bare, unpassivated (1̄11) surface of the monoclinic polymorph of HfO₂, O atom (bonded to C) of intact adsorbed CO, coverage 0.76 × 10¹⁴ cm⁻² by r2SCAN on r2SCAN+rVV10 geometries (remark: less sure, as electrons probably drifted into a level that the hole pulls down) -> Bader charge on core-ionised O, counting the hole's positive charge -0.64 e, ΔN_Bader of the adsorbate (core-hole state minus ground state, overestimates charge transfer) 0.51
bare monoclinic ZrO2(-111), O atom (bonded to C, and to Zr of the surface; O-C 1.27 Å, O-surface Zr 2.22 Å) of intact adsorbed dicobalt hexacarbonyl tert-butylacetylene, coverage 0.75 per nm² by r2SCAN on r2SCAN+rVV10 geometries (remark: at best metastable, as a reacted form is lower) -> initial-state Bader charge of O (no core hole) -1.24 e, Bader charge on core-ionised O, counting the hole's positive charge -0.74 e, ΔN_Bader of the adsorbate (core-hole state minus ground state, overestimates charge transfer) 0.26
hydroxylated α-Al2O3(0001), with 15.3 bridging OH per nm², surface O atom (bonded to H and 2 Al, and to Hf of the adsorbate; level with the adsorbate-free surface's top heavy atom) beside the adsorbed product of the step O-H* + O-Hf(OH)3* → (O)2Hf(OH)2* + H2O (earlier: HfCl4 binds at O-H and loses Cl as HCl, then H2O replaces the grafted group's Cl with OH, releasing HCl (three times)), coverage 0.73 per nm² by r2SCAN on r2SCAN+rVV10 geometries (remark: the product may have lower forms) -> initial-state Bader charge of O (no core hole) -1.46 e, Bader charge on core-ionised O, counting the hole's positive charge -1.08 e
hydroxylated anatase TiO2(001), with 4.7 terminal OH per nm², surface O atom (bonded to H and 2 Ti; 1.2 Å below the adsorbate-free surface's top heavy atom) beside intact adsorbed Hf(OMe)4, coverage 0.78 per nm² by r2SCAN on r2SCAN+rVV10 geometries (remark: the real surface's full reconstruction is left out) -> initial-state Bader charge of O (no core hole) -1.30 e, Bader charge on core-ionised O, counting the hole's positive charge -1.00 e
beta-Ga2O3 (C2/m), S on O's site next to Zn on Ga's site, charge -1, on the O site with 3 Ga at 1.84 to 1.94 Å and the Ga site with 4 O at 1.84 to 1.87 Å by DFT-r2SCAN -> O Bader charge (mean of 3 atoms, 2.4 Å from defect centre) -1.29 e, Ga Bader charge (mean of 2 atoms, 2.9 Å from defect centre) 1.87 e, O Bader charge (mean of 2 atoms, 3.0 Å from defect centre) -1.30 e, Ga Bader charge (mean of 2 atoms, 3.1 Å from defect centre) 1.91 e, Ga Bader charge (mean of 2 atoms, 3.7 Å from defect centre) 1.91 e, O Bader charge (mean of 3 atoms, 3.8 Å from defect centre) -1.31 e
(101) surface of α-cristobalite SiO₂ with a single-silanol density of 4.9 nm⁻², surface O atom (bonded to Si, and to Ga of the adsorbate; 0.4 Å below the adsorbate-free surface's top heavy atom) beside the adsorbed product of the step O-GaCl2* + Sb(SiMe3)3 → O-GaCl(Sb(SiMe3)2)* + SiMe3Cl (earlier: GaCl3 monomer binds at O-H and loses Cl as HCl), coverage 0.61 × 10¹⁴ cm⁻² by r2SCAN on r2SCAN+rVV10 geometries (remark: the product may have lower forms; less sure, as electrons probably drifted into a level that the hole pulls down) -> Bader charge on core-ionised O, counting the hole's positive charge -0.85 e
hafnon (hafnium orthosilicate), O-site N complexed with a Si antisite on the Hf site, defect charge of +1 by DFT-r2SCAN -> q_Bader(O) for one atom 2.8 Å from the defect center (higher of 2 distinct values at this distance) -1.47 e, Bader effective charge of an individual O atom at a distance of 2.9 Å from the defect center -1.49 e, Bader effective charge of an individual Si atom at a distance of 3.0 Å from the defect center 3.19 e, Bader effective charge of an individual Hf atom at a distance of 3.0 Å from the defect center 2.72 e, Bader effective charge of an individual O atom at a distance of 3.1 Å from the defect center -1.56 e, O Bader charge (mean of 2 atoms, 3.3 Å from defect centre) -1.47 e
hydroxylated wz-ZnO(0001) (5.6 μ-OH nm⁻²), O atom (in C2H5O; bonded to C, and to 3 Zn of the surface) of the adsorbed product of the step OH* + EtOH → OEt* + H2O, coverage 0.92 × 10¹⁴ cm⁻² by r2SCAN on r2SCAN+rVV10 geometries (remark: the slab has an unscreened polarization field; the product may have lower forms) -> initial-state Bader charge of O (no core hole) -1.21 e, Bader charge on core-ionised O, counting the hole's positive charge -0.74 e, ΔN_Bader of the adsorbate (core-hole state minus ground state, overestimates charge transfer) 0.29